Calculated properties

At the r2SCAN+rVV10 level, InAsSe<sub>3</sub> in Pnma shows a calculated energy band gap of 0.84 eV.
According to HSE06, CuGaGe<sub>2</sub>P<sub>4</sub> in I-4 has a calculated energy band gap of 1.39 eV.
According to r2SCAN, Pd<sub>6</sub>ThO<sub>8</sub> in Fm-3m has a calculated energy band gap of 1.27 eV.
At the HSE06 level, Mn3NbO8 in C2/m shows a calculated energy band gap of 1.39 eV.
At the HSE06 level, B4ON3F in Cm shows a calculated energy band gap of 5.99 eV.
According to G0W0 with spin-orbit coupling, BAsO<sub>3</sub> in P2<sub>1</sub>3 has a calculated energy band gap of 8.51 eV.
At the r2SCAN level, Mg<sub>2</sub>Ni<sub>9</sub>Zn<sub>2</sub>Ga<sub>6</sub> in R-3m shows a calculated energy band gap of 0.00 eV.
According to r2SCAN+U, CaMoO3 in Pnma has a calculated energy band gap of 1.26 eV.
According to HSE06, Cu2In2Mo9Se11 in C2/c has a calculated energy band gap of 1.25 eV.
At the HSE06 level, Pb<sub>4</sub>Al<sub>6</sub>O<sub>12</sub>Te in I-43m shows a calculated energy band gap of 3.19 eV.
According to r2SCAN, AlBO<sub>3</sub> in P6<sub>3</sub>22 has a calculated energy band gap of 4.42 eV.
At the r2SCAN level, Sr<sub>2</sub>ScIrAsO<sub>3</sub> in P4/nmm shows a calculated energy band gap of 0.00 eV.